Calculated properties

Compound	Space group	System	Functional	Volume per atom [Å³ per atom]
InAl3As2Sb2	R3m	at 3 GPa	PBEsol	26